Calculated properties

Q: What does ωB97M-V//ωB97X-D3(BJ) (ωB97X-V for some structures) give for the gas-phase ligand exchange Ru(acac)2(CO)2 + AlCl3 → Ru(acac)Cl(CO)2 + Al(acac)Cl2 (acac: acetylacetonate) (remark: not checked against measurements)?
A: The singlet TS enthalpy at 298 K with respect to the isolated reactants (step 1 of 2) is -98.9 kJ/mol.

Task: estimate the PBE0-D3(BJ)//ωB97X-D3(BJ) result for the gas-phase silylation reaction Ta(N(CH₃)₂)5 + SiH₂Cl₂ → Ta(N(CH₃)₂)4(SiHCl₂) + HN(CH₃)₂ (remark: not checked against measurements).
Answer: singlet TS enthalpy at 298 K with respect to the isolated reactants (step 1 of 2) 46.8 kJ/mol

Task: estimate the ωB97M-V//ωB97X-D3(BJ) result for the homogeneous gas-phase protolytic reaction between PtF₆ and CH₃SH producing Pt(CH₃S)F₅ and HF (remark: this method missed its lab check on activation energies; one step's saddle wasn't found in DFT; strong spin-orbit coupling is left out).
Answer: enthalpy of the activated complex at 298 K relative to the separated-reactant asymptote (triplet route, elementary step 2 of 2) -213.7 kJ/mol

Task: estimate the PBE0-D3(BJ)//ωB97X-D3(BJ) (ωB97X-V for some structures) result for the metathesis reaction WHF₅ + BH₃ → WH₂F₄ + BH₂F in the gas phase (remark: not checked against measurements).
Answer: singlet TS enthalpy at 298 K with respect to the isolated reactants (step 2 of 2) -58.1 kJ/mol

Q: What does r²SCAN-D4//ωB97X-D3(BJ) give for the gas-phase ligand exchange Sc(Me-amd)Cp2 + SiH2Cl2 → ScCp2Cl + SiH2ClN(C(CH3)(NCH3))(CH3) (Me-amd: N,N'-dimethylacetamidinate) (remark: not checked against measurements)?
A: The singlet TS enthalpy at 298 K with respect to the isolated reactants (step 1 of 2) is -4.4 kJ/mol.

Task: estimate the CCSD(T)//ωB97X-D3(BJ) result for the gas-phase ligand exchange CrO2Cl2 + AlH(CH3)2 → CrH(O)2Cl + Al(CH3)2Cl (remark: not checked against measurements; one step's saddle wasn't found in DFT; its basis overbinds saddles with such heavy atoms, so the barrier is probably too low).
Answer: singlet TS enthalpy at 298 K with respect to the isolated reactants (step 1 of 2) -17.8 kJ/mol

Task: estimate the PW6B95-D3(BJ)//ωB97X-D3(BJ) result for the gas-phase ligand exchange Ru(Me-amd)2(CO)2 + AlCl3 → Ru(Me-amd)Cl(CO)2 + Al(Me-amd)Cl2 (Me-amd: N,N'-dimethylacetamidinate) (remark: not checked against measurements).
Answer: singlet TS enthalpy at 298 K with respect to the isolated reactants (step 1 of 2) -144.3 kJ/mol

Task: estimate the PBE0-D3(BJ)//ωB97X-D3(BJ) result for the gas-phase oxidative addition NbCp(CO)3 + SiH2Cl2 → NbH(SiHCl2)Cp(CO)3 (remark: the same calculation in ωB97M-V missed its lab check on activation energies).
Answer: singlet TS enthalpy at 298 K with respect to the isolated reactants (step 2 of 2) -111.8 kJ/mol

Q: What does ωB97M-V//ωB97X-D3(BJ) give for the metathesis reaction Rh(CH₂CHCH₂)(CO)₂ + SiCl(CH₃)₃ → RhCl(CO)₂ + Si(CH₂CHCH₂)(CH₃)₃ in the gas phase (remark: not checked against measurements)?
A: The singlet TS enthalpy at 298 K with respect to the isolated reactants (step 2 of 2) is 112.5 kJ/mol.

Q: What does ωB97M-V//ωB97X-D3(BJ) give for the gas-phase ligand transfer Hf(N(CH₃)₂)4 + SiH₂Cl₂ -> Hf(N(CH₃)₂)3Cl + SiH₂ClN(CH₃)₂ (remark: not checked against measurements; a far lower saddle may exist)?
A: The singlet TS enthalpy at 298 K with respect to the isolated reactants (step 2 of 2) is -51.4 kJ/mol.

Task: estimate the r²SCAN-D4//ωB97X-D3(BJ) result for the gas-phase protolysis MoCp2Cl2 + HI → MoCpCl2I + CpH (remark: the same calculation in ωB97M-V missed its lab check on activation energies).
Answer: singlet TS enthalpy at 298 K with respect to the isolated reactants (step 1 of 2) 72.3 kJ/mol

Task: estimate the PW6B95-D3(BJ)//ωB97X-D3(BJ) result for the gas-phase ligand exchange Ni(CH2CHCH2)Cp + Al(C2H5)3 → Ni(C2H5)Cp + Al(CH2CHCH2)(C2H5)2 (remark: not checked against measurements; spin-contaminated).
Answer: singlet TS enthalpy at 298 K with respect to the isolated reactants (step 1 of 2) 17.5 kJ/mol

Q: What does PBE0-D3(BJ)//ωB97X-D3(BJ) give for the gas-phase oxidative addition Ir(hfac)(CO) + CH₄ → IrH(hfac)(CH₃)(CO), hfac = 1,1,1,5,5,5-hexafluoropentane-2,4-dionate (hfac: hexafluoroacetylacetonate) (remark: the same calculation in ωB97M-V missed its lab check on activation energies)?
A: The singlet TS enthalpy at 298 K with respect to the isolated reactants (step 2 of 2) is -99.9 kJ/mol.

Task: estimate the PW6B95-D3(BJ)//ωB97X-D3(BJ) result for the gas-phase protolysis Ru(C2H5)Cp(CO)2 + CH3OH → Ru(CH3O)Cp(CO)2 + C2H6 (remark: the same calculation in ωB97M-V missed its lab check on activation energies; part of the path wasn't followed, so the barrier may be higher).
Answer: singlet TS enthalpy at 298 K with respect to the isolated reactants (step 1 of 2) 157.4 kJ/mol

Task: estimate the PBE0-D3(BJ)//ωB97X-D3(BJ) result for the gas-phase oxidative addition Rh(hfac)(CO) + CH4 → RhH(hfac)(CH3)(CO) (hfac: hexafluoroacetylacetonate) (remark: the same calculation in ωB97M-V missed its lab check on activation energies).
Answer: singlet TS enthalpy at 298 K with respect to the isolated reactants (step 2 of 2) -34.0 kJ/mol

Q: What does ωB97M-V//ωB97X-D3(BJ) give for Pt(acac)2 + SiH₂Cl₂ → Pt(SiHCl₂)(acac) + Hacac (gas-phase silylation) (Hacac: acetylacetone (enol), acac: acetylacetonate) (remark: not checked against measurements)?
A: The singlet TS enthalpy at 298 K with respect to the isolated reactants (step 1 of 2) is 101.7 kJ/mol.

Q: What does r²SCAN-D4//ωB97X-D3(BJ) give for the gas-phase protolysis Pt(CH2CHCH2)2 + HI → Pt(CH2CHCH2)I + CH3CHCH2 (remark: the same calculation in ωB97M-V missed its lab check on activation energies)?
A: The singlet TS enthalpy at 298 K with respect to the isolated reactants (step 2 of 2) is -9.5 kJ/mol.

Q: What does PW6B95-D3(BJ)//ωB97X-D3(BJ) give for the homogeneous gas-phase protolytic reaction between Mo(CH₂CHCH₂)₄ and HCl producing Mo(CH₂CHCH₂)₃Cl and CH₃CHCH₂ (remark: the same calculation in ωB97M-V missed its lab check on activation energies)?
A: The singlet TS enthalpy at 298 K with respect to the isolated reactants (step 2 of 2) is 65.4 kJ/mol.

Task: estimate the PW6B95-D3(BJ)//ωB97X-D3(BJ) result for the gas-phase protolysis PtF6 + HBr → PtBrF5 + HF (remark: the same calculation in ωB97M-V missed its lab check on activation energies; strong spin-orbit coupling is left out).
Answer: enthalpy of the activated complex at 298 K relative to the separated-reactant asymptote (triplet route, elementary step 2 of 2) -67.9 kJ/mol

Q: What does r²SCAN-D4//ωB97X-D3(BJ) give for the gas-phase ligand exchange NiCp(NO) + AlH3 → NiH(NO) + AlH2Cp (remark: not checked against measurements; spin-contaminated)?
A: The singlet TS enthalpy at 298 K with respect to the isolated reactants (step 1 of 2) is -16.4 kJ/mol.

Q: What does r²SCAN-D4//ωB97X-D3(BJ) give for Si(CH₃)₃(N(CH₃)₂)(g) + HBr(g) → SiBr(CH₃)₃(g) + HN(CH₃)₂(g) (remark: the same calculation in ωB97M-V missed its lab check on activation energies)?
A: The singlet TS enthalpy at 298 K with respect to the isolated reactants (step 2 of 2) is 0.9 kJ/mol.

Task: estimate the PW6B95-D3(BJ)//ωB97X-D3(BJ) result for the gas-phase oxygen atom transfer (OAT) reaction of Ir(CH₂CHCH₂)(CO)₂ with N₂O forming IrO(CH₂CHCH₂)(CO)₂ and N₂ (remark: the same calculation in ωB97M-V missed its lab check on activation energies; a far lower saddle may exist).
Answer: singlet TS enthalpy at 298 K with respect to the isolated reactants (step 2 of 2) 184.3 kJ/mol

Task: estimate the ωB97M-V//ωB97X-D3(BJ) result for the gas-phase silylation In(CH3)3 + Si2Cl6 → In(SiCl3)(CH3)2 + SiCl3CH3 (remark: not checked against measurements; a lower saddle may exist).
Answer: singlet TS enthalpy at 298 K with respect to the isolated reactants (step 2 of 2) 38.3 kJ/mol

Q: What does ωB97M-V//ωB97X-D3(BJ) give for the gas-phase protolysis MoCp2Cl2 + N2H4 → Mo(NH2NH)CpCl2 + CpH (remark: this method missed its lab check on activation energies; a far lower saddle may exist)?
A: The enthalpy of the activated complex at 298 K relative to the separated-reactant asymptote (triplet route, elementary step 1 of 2) is 92.4 kJ/mol.

Q: What does r²SCAN-D4//ωB97X-D3(BJ) give for the gas-phase addition Mo((CH3)3CN)2(N(CH3)2)2 + BH3 → MoH(BH2NC(CH3)3)((CH3)3CN)(N(CH3)2)2 (remark: not checked against measurements)?
A: The singlet TS enthalpy at 298 K with respect to the isolated reactants (step 2 of 2) is -88.1 kJ/mol.

Task: estimate the r²SCAN-D4//ωB97X-D3(BJ) result for the metathesis reaction BBr₃ + BCl₃ → BBr₂Cl + BBrCl₂ in the gas phase (remark: not checked against measurements).
Answer: singlet TS enthalpy at 298 K with respect to the isolated reactants (step 2 of 2) 59.6 kJ/mol

Q: What does r²SCAN-D4//ωB97X-D3(BJ) give for the reaction IrCl(CO)₃(g) + Si₂Cl₆(g) → Ir(SiCl₃)(CO)₃(g) + SiCl₄(g) (remark: not checked against measurements)?
A: The singlet TS enthalpy at 298 K with respect to the isolated reactants (step 2 of 2) is -10.3 kJ/mol.

Task: estimate the r²SCAN-D4//ωB97X-D3(BJ) result for the gas-phase ligand exchange TaBr5 + BCl3 → TaBr4Cl + BBrCl2 (remark: not checked against measurements).
Answer: singlet TS enthalpy at 298 K with respect to the isolated reactants (step 2 of 2) 14.3 kJ/mol

Q: What does PBE0-D3(BJ)//ωB97X-D3(BJ) give for the gas-phase reaction Ru(C2H5)Cp(CO)2 + SiH3OH → Ru(OSiH3)Cp(CO)2 + C2H6 (second reactant: a molecular model of a lone silanol, in its smallest model; surface modeled: silica) (remark: not checked against measurements)?
A: The singlet TS enthalpy at 298 K with respect to the isolated reactants (step 1 of 2) is 152.1 kJ/mol.

Task: estimate the ωB97M-V//ωB97X-D3(BJ) result for the metathesis reaction Ta(CH₃O)₅ + SiH₂Cl₂ → Ta(CH₃O)₄Cl + SiH₂ClOCH₃ in the gas phase (remark: not checked against measurements).
Answer: singlet TS enthalpy at 298 K with respect to the isolated reactants (step 2 of 2) -37.8 kJ/mol

Task: estimate the PW6B95-D3(BJ)//ωB97X-D3(BJ) result for the gas-phase protolysis Ru(C2H5)Cp(CO)2 + HBr → RuCpBr(CO)2 + C2H6 (remark: the same calculation in ωB97M-V missed its lab check on activation energies).
Answer: singlet TS enthalpy at 298 K with respect to the isolated reactants (step 2 of 2) 31.3 kJ/mol

Q: What does r²SCAN-D4//ωB97X-D3(BJ) give for the metathesis reaction MoI₄ + BCl₃ → MoClI₃ + BCl₂I in the gas phase (remark: not checked against measurements)?
A: The enthalpy of the activated complex at 298 K relative to the separated-reactant asymptote (triplet route, elementary step 2 of 2) is 47.1 kJ/mol.